First-principles data

1. Si-Sn bond oxidation in SiGeSn (modeled as a Si(OH)3-SnH3 cluster) by peracetic acid (PAA) in aqueous solution, 3 further explicit waters, etchant at 1 mol/L, multistep oxidation: PBE0-D3(BJ)/SMD//B3LYP-D4 (remark: this method missed its lab check) Gibbs energy of the reactant complex relative to the separated reactants (25 °C) 8.6 kJ/mol, Gibbs energy of the first transition state relative to the separated reactants (Si-O forms, 25 °C) 67.0 kJ/mol, Gibbs energy of the first intermediate relative to the separated reactants (adduct, 25 °C) 55.8 kJ/mol, Gibbs energy of the second transition state relative to the separated reactants (Si-Sn breaks and H transfer, 25 °C) 55.3 kJ/mol, Gibbs energy of the second intermediate relative to the separated reactants (with the bond broken and a new group on the center, 25 °C) 24.1 kJ/mol, Gibbs energy of the third transition state relative to the separated reactants (Sn-O forms and O-O breaks, 25 °C) 42.4 kJ/mol
2. perovskite-type BaTiO3, (110) film at +2% biaxial strain, space group Cm: r2SCAN+rVV10 (remark: not checked against measurements) strain energy relative to the stress-free cell 39.7 meV per formula unit, mean in-plane stress (positive if tensile) 4.8 GPa
3. interstitial hydrogen in amorphous indium gallium zinc oxide (In:Ga:Zn = 4:2:3), 168-atom sample no. 4: r2SCAN + transition-state theory (remark: a learned potential made the glass; the activation energy is too high, to judge by measurements) log10 of the defect's diffusivity in cm²/s (charge +1, at 100 °C) -21.5, log10 of the defect's diffusivity in cm²/s (charge +1, at 200 °C) -17.1, log10 of the defect's diffusivity in cm²/s (charge +1, at 300 °C) -14.2, log10 of the defect's diffusivity in cm²/s (charge +1, at 400 °C) -12.1
4. gas-phase dissociative ionization e⁻ + Ti(NHMe)(OMe)3 → Ti(OMe)3 + NHMe⁺ (rearranged) + 2 e⁻: r2SCAN-D4//ωB97X-D3(BJ) (remark: not checked against measurements) thermochemical threshold energy at 0 K 9.41 eV